Calculations on Mn4Rh3Pt in P4/mmm, No. 123 with the RPA on a reaction (on r2SCAN's orbitals) yield a reaction energy for release of solid Mn (RPA) of 0.77 eV per Mn atom.